Calculated properties

Within HSE06 on r2SCAN geometries, a Ga atom (neighbours O at 1.81, 1.84 and 1.92 Å; nearest metal In at 2.99 Å; 1.82 Å from the defect) with the most spin in its sphere at an O vacancy (charge +1; the missing O was bonded to 2 Ga and 1 Zn; nearest metals Ga at 1.8 Å, Ga at 1.8 Å, Zn at 2.2 Å, Ga at 3.2 Å and In at 3.4 Å) in amorphous InGaZnO4 of low density (5.24 g/cm³) (remark: a learned potential made the glass; this form is never the stable one in HSE06) is found to have a net s spin on the atom (in its PAW sphere) of 0.066 electrons, a net p spin on the atom (in its PAW sphere) of 0.080 electrons and a net d spin on the atom (in its PAW sphere) of 0.016 electrons.